Simulation summary

Within DFT-LDA, Ta2O5 (C2/m) (-0.5% biaxial strain in the (001) plane) is found to have a maximum first-shell bond length around tantalum of 2.144 angstrom and a lattice strain perpendicular to the (001) planes of 0.581 %.

Within DFT (PBE), tantalum niobium oxide (TaNbO$_5$) (Pmm2) (-3% uniaxial strain parallel to [001]) is found to have a maximum first-shell bond length around tantalum of 2.236 angstrom and a strain averaged over the two transverse directions of 0.456 %.

ordered AlTa$_{0.5}$Nb$_{0.5}$O$_4$ (Cm) ((001) biaxial strain, ε = +3.6%) was studied in DFT (PBEsol), where its maximum first-shell bond length around tantalum equals 2.210 angstrom and its lattice strain perpendicular to the (001) planes equals -1.882 %.

Within DFT (PBEsol), TaNb5As2P4 (Imm2) (+0.5% uniaxial strain along [001]) is found to have a maximum first-shell bond length around tantalum of 2.543 angstrom and a strain averaged over the two transverse directions of -0.131 %.